## Cd4HfSnO8 (space group P2/m, no. 10), at p = 2.5 GPa
DFT (PBEsol) results
average electron effective mass: 0.18 m_e

## ordered NaTa0.5Nb0.5O3 (space group R3, no. 146), at p = 4 GPa
revPBE results
average electron effective mass: 0.72 m_e

## α-BiNbO4, +3% shear deformation between [100] and [010]
r2SCAN meta-GGA results
remark: doubtful
average electron effective mass: 1.09 m_e

## ordered W0.75Mo0.25S2 (space group P-6m2, no. 187)
DFT-LDA results
remark: doubtful
average electron effective mass: 0.65 m_e

## SrPbHf2O6 (space group Pmm2, no. 25), using the BaPbHf2O6 cell parameters
DFT (PBEsol) results
remark: doubtful
average electron effective mass: 1.12 m_e

## ordered Zr0.75Hf0.25O2 (space group P-4m2, no. 115)
DFT (PBE) results
average electron effective mass: 0.84 m_e

## marcasite FeS2 (space group Pnnm, no. 58), uniaxial [001] strain of +1.6%, laterally clamped
r2SCAN meta-GGA results
remark: doubtful
average electron effective mass: 1.63 m_e

## CuI (space group P3m1, no. 156), biaxial ε_∥ = -2%, (0001) plane
r2SCAN+D3(BJ) results
average electron effective mass: 0.24 m_e
observed: unstrained CuI (γ, zincblende, F-43m): electron mass 0.3 m_e

## Ba3Sn2 (space group P4_32_12, no. 96), uniaxial [001] strain of -1.5%, laterally clamped
PBE+D3(BJ) results
remark: doubtful: the k-points may have missed a band edge, or a crossing of bands
average electron effective mass: 1.46 m_e

## Cd4PTe2Br (space group Pmm2, no. 25), uniaxial [100] strain of +2.4%, laterally clamped
PW91 results
average electron effective mass: 0.07 m_e

## GaSc3O6 (space group R3), +2% biaxial strain in the (0001) plane
rev-vdW-DF2 results
average electron effective mass: 1.97 m_e

## Ca3SnI8 (space group P3m1, no. 156)
r2SCAN meta-GGA results
average electron effective mass: 0.44 m_e